DFT results

compound & symmetry & theory & remark & result \\
\hline
KCsSb2O4 & C2 & r²SCAN & - & hull distance 21 meV atom⁻¹; cohesive energy 3.87 eV atom⁻¹; mass density 4.39 g/cc; spin-orbit-corrected formation energy per atom -1.615 eV atom⁻¹ \\
Tl4KF5 & I4/m & r²SCAN & - & hull distance 37 meV atom⁻¹; cohesive energy 3.41 eV atom⁻¹; mass density 7.40 g/cc; spin-orbit-corrected formation energy per atom -1.985 eV atom⁻¹ \\
RuTa2Ti & I4/mmm & r²SCAN & - & ρλ product along the least favorable axis 24.8 ×10⁻¹⁶ Ω m² \\
Sn2Hf3S8 & C2/m & r²SCAN & - & C11 27.6 GPa; C12 7.4 GPa; C13 16.9 GPa; C22 94.0 GPa; C23 32.9 GPa; C33 84.3 GPa \\
TiHfGe & I4/mmm & r²SCAN & - & calculated VBM–CBM gap 0.0 eV \\
Mn4Zr2P3 & P-62m & r²SCAN & metallic, and in good metals electrons carry most of the heat & Pugh's ratio B/G 1.54; speed of sound (longitudinal) 6.54 km s⁻¹; transverse elastic wave velocity v_t 3.86 km s⁻¹; Debye-averaged speed of sound 4.28 km s⁻¹; θ_D 530 K; theoretical minimum κ_L 1.4 W/(m·K) \\
Ba5Pt2Zn5 & C2/m & r²SCAN & - & optical absorption per unit volume of a small spherical particle in water between 400 and 700 nm 31 μm²/μm³; optical absorption per unit volume of a small spherical particle in water between 700 and 1350 nm 7.6 μm²/μm³ \\
InRhNi2Sc4 & R-3m & r²SCAN & - & real part of the relative permittivity at 633 nm 0.59; imaginary relative permittivity (2nk) at 633 nm 12 \\